Computed values

Sn<sub>2</sub>GeSi in Ama2, (010) facet, H-terminated 12.1 Å slab / SG4 (remark: doubtful: it includes the strain energy of another functional's geometry) / γ (relative to bulk and molecular H<sub>2</sub>) 0.543 J/m2
Si3Ge2Sn in I-4m2, (100) surface, 4.0 Å film, hydrogen-capped / DFT (PBEsol) / γ (relative to bulk and molecular H<sub>2</sub>) 0.245 J/m2
SnSiGe<sub>2</sub> in Pmc2<sub>1</sub>, (010) facet, H-terminated 7.1 Å slab / LAK (remark: doubtful: it includes the strain energy of another functional's geometry) / γ (relative to bulk and molecular H<sub>2</sub>) 0.307 J/m2
SiSn in I2<sub>1</sub>3, (001) facet, H-terminated 7.1 Å slab / r2SCAN+SOC (remark: doubtful: it includes the strain energy of another functional's geometry) / γ (relative to bulk and molecular H<sub>2</sub>) -0.004 J/m2
Ge<sub>3</sub>Si in P2<sub>1</sub>/m, (110) facet, H-terminated 10.1 Å slab / DFT-LDA (remark: doubtful: it includes the strain energy of another functional's geometry) / γ (relative to bulk and molecular H<sub>2</sub>) 0.291 J/m2
Sn3Ge2Si in I-4m2, (100) surface, 4.3 Å film, hydrogen-capped / DFT-LDA (remark: doubtful: it includes the strain energy of another functional's geometry) / γ (relative to bulk and molecular H<sub>2</sub>) 0.204 J/m2
GeSi<sub>5</sub> in R32, (0001) facet, H-terminated 12.7 Å slab / SevenNet-l3i5 (machine-learned potential) / γ (relative to bulk and molecular H<sub>2</sub>) 0.157 J/m2
4H-Ge in P63/mmc, (10-11) surface, 4.2 Å film, hydrogen-capped / PET-MAD-S 1.6 (machine-learned potential) / γ (relative to bulk and molecular H<sub>2</sub>) 0.478 J/m2
SnGe<sub>2</sub> in I-4m2, (100) facet, H-terminated 8.4 Å slab / DFT-LDA (remark: doubtful: it includes the strain energy of another functional's geometry) / γ (relative to bulk and molecular H<sub>2</sub>) 0.349 J/m2
SnGe3 in Pmm2, (110) surface, 10.6 Å film, hydrogen-capped / r2SCAN+D3(BJ)-ATM / γ (relative to bulk and molecular H<sub>2</sub>) 0.509 J/m2
gray tin (Sn), (311) facet, H-terminated 9.9 Å slab / r2SCAN meta-GGA / γ (relative to bulk and molecular H<sub>2</sub>) 0.600 J/m2
Sn<sub>2</sub>SiGe<sub>3</sub> in I-4m2, (100) facet, H-terminated 4.2 Å slab / DFT (PBEsol) / γ (relative to bulk and molecular H<sub>2</sub>) 0.327 J/m2